* Ti$_2$MoSeTe$_5$ [Cm]: HSE12 density of states within about 0.4 eV of the Fermi level 0.366 states/eV per atom
* Ga$_5$N$_4$As [R3m], N-site P (P$_{\mathrm{N}}$) (site 2 of 4), substituted fraction x = 1/16: N12 density of states within about 0.4 eV of the Fermi level 0.083 states/eV per atom
* Ca$_2$Pt$_4$CuSi$_3$ [P-4m2]: r2SCAN meta-GGA density of states within about 0.4 eV of the Fermi level 0.490 states/eV per atom
* ScZr3Sn2 [P-4m2], neutral Sn vacancy, 24-atom cell: r2SCAN+SOC density of states within about 0.4 eV of the Fermi level 0.892 states/eV per atom
* ThFe$_2$Ge$_2$ [I4/mmm], Ge-site Si (Si$_{\mathrm{Ge}}$), substituted fraction x = 1/10: DFT (PBEsol) density of states within about 0.4 eV of the Fermi level 0.783 states/eV per atom
* WAl$_5$ [P6$_3$22], W-site Mo (Mo$_{\mathrm{W}}$), substituted fraction x = 1/6: SCAN+rVV10 density of states within about 0.4 eV of the Fermi level 0.195 states/eV per atom
* GdAuCu$_4$ [F-43m], neutral antisite Cu on the Au sublattice (Cu$_{\mathrm{Au}}$), 24-atom supercell: HLE17 density of states within about 0.4 eV of the Fermi level 1.157 states/eV per atom, spin polarisation near the Fermi level -67.77 %, net spin moment of the cell 28.84 μB, largest spin moment on one atom 6.595 μB
* Y$_2$CuSe [R-3m]: SOGGA density of states within about 0.4 eV of the Fermi level 0.737 states/eV per atom